DFT results

Within GGA-PBEsol, Ru solute at the Σ13 (431)/[-111] symmetrical tilt grain boundary of fcc Cu (0.98 nm² per solute atom) (remark: the same calculation in r2SCAN missed its lab check) is found to have a segregation energy from a substitutional site in bulk Cu (negative if bound) (most stable site) of -0.12 eV.